First-principles data

crystal & symmetry & case & method & result \\
\hline
TiPd & P4/mmm & (101) surface & r2SCAN+rVV10 & electron work function 4.12 eV \\
niobium-doped WSe$_{2}$ containing 30 mol% WS$_{2}$, with a dopant concentration of 10^20.62 cm⁻³, grown at 820 °C and anion share 0.7 & - & - & HSE06 with charged-cell correction & acceptor transition level relative to the VBM 0.151 eV \\